Calculations on BeCo₂Si (Fm3̄m) with r2SCAN yield a maximum local moment m_max of 0.39 μ_B, a net magnetization of 0.00 T, a modulus of the electron spin polarization P(EF) of 0.00 % and an energy advantage of parallel spin alignment over the best alternative arrangement of -10 meV per magnetic atom. With r2SCAN, we obtain for C₆Na (R3̄m) a modulus of rigidity (G) of 94 GPa and an elastic modulus (E) of 227 GPa. Calculations on Bi₂BrI₂PTe₃ (Cm) with rev-vdW-DF2 yield an average volume per atom of 35.2 Å3/atom. With Boltzmann equation in the hybrid HSE06, we obtain for Mg₂O₈V₂Zn (I4̄) (temperature: 300) an average lattice thermal conductivity at 300 K from the Boltzmann transport equation (HSE06) of 1.31 W/(m·K), a lowest directional lattice thermal conductivity at 300 K from the Boltzmann transport equation with HSE06 of 0.92 W/(m·K), a max/min LTC anisotropy at 300 K (DFT-HSE06 + BTE) of 1.62, a HSE06 average phonon linewidth-to-frequency ratio at 300 K of 5.4 % and a fraction of the lattice thermal conductivity due to wave-like tunneling at 300 K with the HSE06 hybrid functional of 66 %. With r2SCAN with the coupling to phonons, we obtain for Ti4N3 (C2/m) a γ (r2SCAN) of 11.53 mJ/(mol K²). With HSE06+D3, we obtain for NOF3 (Pnma) an average volume per atom of 16.0 Å3/atom. Calculations on C₃ScZr₂ (P3̄m1) with r2SCAN yield a maximum local moment m_max of 0.10 μ_B, a net magnetization of 0.00 T, a modulus of the electron spin polarization P(EF) of 0.00 % and an energy advantage of parallel spin alignment over the best alternative arrangement of -23 meV per magnetic atom. With r2SCAN, we obtain for Ag₂Zr (I4/mmm) an average volume per atom of 18.9 Å3/atom. Calculations on Ba3CaTe2S3 (P63/m) (temperature: 600, bands: hse06, carriers: electrons, doping: 19) with phonons at Γ and the response to a field (r2SCAN+rVV10) yield a DC dielectric constant specified in the AMSET settings of 12.8 and a polar phonon effective energy ħω_eff of 24 meV. With r2SCAN, we obtain for BaLu2O4 (Pnma) a max. AOFM for longitudinal acoustic waves of 0.54 10⁻¹⁵ s³/kg, a largest Brillouin scattering figure of merit n⁷p²/ρv of 28.0 10⁻⁹ m² s/kg, an orientation-averaged dn/dp of 2.20 10⁻³ per GPa and a largest stress-optical coefficient of 1.32 per TPa. With Meep, on r2SCAN, we obtain for GaGe₃Si₄ (Pmm2) a wire-grid extinction ratio (ER) at λ = 365 nm of 42.2 dB and a WGP transmittance at 365 nm of 50 %. With Meep, on r2SCAN, we obtain for AlBiGaInSb₂ (P3m1) a wire-grid extinction ratio (ER) at λ = 365 nm of 60.6 dB and a WGP transmittance at 365 nm of 58 %.